Computed values

[ωB97M-V//ωB97X-D3(BJ)] reaction TiF2(NH3)⁺(g) → TiF2⁺(g) + NH3(g) (remark: not checked against measurements): fragmentation energy at 0 K = 2.61 eV
[PBEsol ΔSCF on r2SCAN+rVV10 geometries] α-cristobalite SiO2(101) with 4.9 single silanols per nm², B atom (in BClH2N; bonded to N and Cl, and to O of the surface) of the adsorbed product of the step O-BCl2* + NH3 → O-BCl(NH2)* + HCl (earlier: BCl3 binds at O-H and loses Cl as HCl), coverage 0.61 per nm² (remark: not checked against measurements; the product may have lower forms): shift in B 1s core ionisation energy relative to boron attached to 3 Cl in BCl3 gas = -1.54 eV